Calculated properties

crystal, case, method, ¹³C isotropic hyperfine parameter a_iso [MHz], anisotropic ¹³C HFC A_aniso (A∥ = A_iso + 2A_aniso) [MHz], net unpaired spin inside the atomic Voronoi polyhedron [electrons]
cubic diamond (carbon), "point defect Li_C, charge -2, spin 1/2, about C3v symmetry, nucleus: C with 3 C at 1.47 to 1.50 Å and 1 Li at 1.70 Å, 2.8 Å from the atom with the most spin, mean of 3 alike", PBEsol on HSE06 geometries, 16.0, 10.7, 0.086
4H-carborundum, "Mg_Si-Ti_Si, 4H polytype, charge -1, spin 1/2, on the quasi-cubic site of Si and the quasi-cubic site of Si, about C1 symmetry, nucleus: C with 3 Si at 1.81 to 1.82 Å and 1 Mg at 2.07 Å, 3.47 Å from the atom with the most spin", DD-PBE0 on HSE06 geometries, 3.21, 4.15, 0.038